Magnesium in an interstitial position (Mg_i) in 4H-silicon carbide (4H polytype, charge state +2) was studied in HSE06 (partly with r²SCAN force constants) + T-matrix (remark: not checked against measurements; the defect's scattering is probably a little low; a charged defect's resonance can depend on the cell's size; from a small supercell, whose images affect the defect strongly), where its lowest resonant phonon-scattering frequency, sharp or broad, from the scattering phase shifts equals 8.4 THz.

Within r²SCAN + T-matrix, a strontium dopant on a gallium site (Sr_Ga) in indium gallium zinc oxide (R3m) (modeled as ordered, charge state q = -1) (remark: not checked against measurements; the defect's scattering is probably a little low; a charged defect's resonance can depend on the cell's size; the real, disordered material conducts heat much less well) is found to have a lowest resonant phonon-scattering frequency, sharp or broad, from the scattering phase shifts of 2.0 THz.